## initially bare Si(100), with buckled dimers (p(2×2)), after adding 13.5 F per nm², one impact of a neutral 25 eV H atom, incident along the normal, on a line that passes 0.72 Å from F 1.0 Å above the top and 1.81 Å from Si 0.2 Å below the top, slab at 0 K, depths below the host's highest atom, negative above it
r2SCAN molecular dynamics results
remark: one trajectory, not a mean
instantaneous slab kinetic energy (t = 0.1 fs): 0.00 eV
instantaneous slab kinetic energy (t = 1 fs): 0.00 eV
instantaneous slab kinetic energy (t = 2 fs): 0.00 eV
instantaneous slab kinetic energy (t = 2.9 fs): 0.00 eV
instantaneous slab kinetic energy (t = 3.8 fs): 0.01 eV
instantaneous slab kinetic energy (t = 4.8 fs): 0.06 eV